r2SCAN gives the Ce-Pd-Cd compound CePd6Cd [P4/mmm] a reflectance dip wavelength of 610 nm and a reflectance at the dip minimum of 50 %.

r2SCAN gives the Ca-Mg-Ag compound CaMg7Ag5 [Imm2] a ρλ product along the least favorable axis of 16.5 ×10⁻¹⁶ Ω m².

r2SCAN gives the Zr-Ni-Zn compound Zr6NiZn2 [P-62m] an average Bader charge of Zr of 0.80 e, an average Bader charge of Ni of -1.96 e and an average Bader charge of Zn of -1.41 e.

r2SCAN gives Rh6Sn4B [P63/mmc] a theoretical fundamental gap including spin–orbit effects of 0.00 eV.